Formula; Space group; System; Functional; Result
ReWS4; -; two-dimensional (2D) nanosheet; optB88-vdW; near-Fermi-level density of states (DOS, window half-width ≈ 0.4 eV) 0.440 states/eV per atom
GaCo3; Fm-3m, no. 225; -; GGA-PBEsol; "near-Fermi-level density of states (DOS, window half-width ≈ 0.4 eV) 1.210 states/eV per atom; spin polarization near the Fermi level -64.88 %; max. atomic spin moment ms 1.677 μB"
GaBa5; P4/mmm, no. 123; Eu_Ba center (site 2 of 3), substitution level 1/20; GGA-PBEsol; "near-Fermi-level density of states (DOS, window half-width ≈ 0.4 eV) 1.495 states/eV per atom; spin polarization near the Fermi level 10.92 %; M_tot per cell 9.466 μB; max. atomic spin moment ms 6.906 μB"
BiInMg14; P4/mmm, no. 123; V_Mg^0 center (site 5 of 5), simulation box of 32 atoms; DFT-LDA; near-Fermi-level density of states (DOS, window half-width ≈ 0.4 eV) 0.383 states/eV per atom